formula	symmetry	system	theory	remark	electron effective mass [m₀]
LaMnSbO$_6$	P312, #149	at 9 GPa	DFT-r2SCAN	-	1.35
C$_7$H$_6$N$_2$	P2$_1$, #4	at 1 GPa	DFT-r2SCAN	doubtful	2.89
Cd$_3$BeSSe$_3$	P3m1, #156	-	WC	-	0.10
CaS$_2$C$_2$O$_6$F$_6$	R-3, #148	-	r²SCAN+D3(BJ)	-	0.90
HgInBr4	P-1	on the lattice of HgGaBr4	rev-vdW-DF2	-	0.72
LaPtSbO$_6$	P-31m, #162	-	DFT-PBEsol	-	0.65
Ba$_2$Y$_2$O$_5$	C2/m, #12	-	SCAN	-	0.71
Lu$_2$S$_3$	Pnma, #62	on the lattice of Bi2S3	rev-vdW-DF2	-	0.84